Calculations on Cu3Ca3As2Sb (P-62m) with MACE-MPA-0 (machine-learned potential) yield a frequency of the lowest Γ-point optical mode (negative values denote imaginary frequencies) of 60.64 cm⁻¹.
Calculations on ordered Mg0.25Cd0.75Se0.25Te0.75 (P3m1) with GGA-PBEsol yield a frequency of the lowest Γ-point optical mode (negative values denote imaginary frequencies) of 25.86 cm⁻¹, a threshold energy for strong absorption (10 per micrometer) of 2.353 eV, a reflectivity R(λ = 589 nm) of 26.96 %, a n(589 nm) of 3.107, an optical extinction coefficient at a wavelength of 589 nm of 0.383 and a n(193 nm) of 1.459.
With PET-MAD-S 1.6+D3(BJ) (machine-learned potential), we obtain for C2Cl4N3P (Cmcm) (P = 6 GPa) a frequency of the lowest Γ-point optical mode (negative values denote imaginary frequencies) of 45.34 cm⁻¹.
Calculations on strontium nickel phosphide (Sr4Ni3P) (Pmm2) with GGA-PBEsol yield a frequency of the lowest Γ-point optical mode (negative values denote imaginary frequencies) of 46.08 cm⁻¹.
Calculations on V2RhPt intermetallic (P4/mmm) with PET-OMat-S (machine-learned potential) yield a frequency of the lowest Γ-point optical mode (negative values denote imaginary frequencies) of 92.27 cm⁻¹.
With PET-OMat-S (machine-learned potential), we obtain for LiMgSc8Cd2Zn4 (P2/m) a frequency of the lowest Γ-point optical mode (negative values denote imaginary frequencies) of 48.27 cm⁻¹.
Calculations on Mo5Fe intermetallic (C2/m) with MACE-MPA-0 (machine-learned potential) yield a frequency of the lowest Γ-point optical mode (negative values denote imaginary frequencies) of 125.8 cm⁻¹.
With PET-OMat-S (machine-learned potential), we obtain for In8NAs4Sb3 (R3m) a frequency of the lowest Γ-point optical mode (negative values denote imaginary frequencies) of 18.19 cm⁻¹.
With GGA-PBEsol, we obtain for Ru a frequency of the lowest Γ-point optical mode (negative values denote imaginary frequencies) of 201.7 cm⁻¹.
Calculations on strontium iron copper oxide (Sr3Fe2CuO8) (Pmmm) with CHGNet 0.3.0 (machine-learned potential) yield a frequency of the lowest Γ-point optical mode (negative values denote imaginary frequencies) of -154.2 cm⁻¹.
With PET-OMat-S+D3(BJ) (machine-learned potential), we obtain for FeC4N6 (P42/mnm) a frequency of the lowest Γ-point optical mode (negative values denote imaginary frequencies) of 41.10 cm⁻¹.
Calculations on LaTiZr6 (P-6m2) with MACE-MPA-0 (machine-learned potential) yield a frequency of the lowest Γ-point optical mode (negative values denote imaginary frequencies) of 25.81 cm⁻¹.